| formula | symmetry | functional | remark | result |
|---|---|---|---|---|
| HoILi₂O₆ | R-3, no. 148 | HSE06 | 4f levels left out | calculated E_g^dir 5.12 eV; calculated E_g^SOC 4.92 eV; calculated min. direct gap (incl. SOC) 5.12 eV |
| LuMgRbTe₃ | P2₁/m, no. 11 | r2SCAN+rVV10 | - | calculated E_g^dir 1.96 eV; calculated E_g^SOC 1.73 eV |